Simulation summary

| formula | space group | system | theory | calculated VBM–CBM gap [eV] |
|---|---|---|---|---|
| CaTiPbO5 | No. 2 | - | r²SCAN | 1.59 |
| Zr3Ir2PdAl3 | - | (10-10) film, about 12 Å thick (on the ordered crystal's own axes), with Hf for the outermost Zr | HSE06 | 0.00 |
| Pt3Ag | No. 166 | (11-20) surface plane, d_slab = 6.9 Å | HISS | 0.00 |
| LiSbO3 | No. 167 | (11-20) surface plane, d_slab = 10.4 Å | PBEsol | 1.17 |